formula; symmetry; case; method; cell volume per atom [Å3/atom]
ordered Hf0.25Zr0.25Ti0.5O2; Pm; -; SevenNet-l3i5 (machine-learned potential); 11.9
YZnSn2; P4/nmm; +3.6% uniaxial strain along [100]; r²SCAN; 23.6
AuCu2GeTe4; I-42m; -; PET-MAD-S 1.6 (machine-learned potential); 27.5
Pb3SnSSe3; Cm; -; MACE-MPA-0 (machine-learned potential); 28.9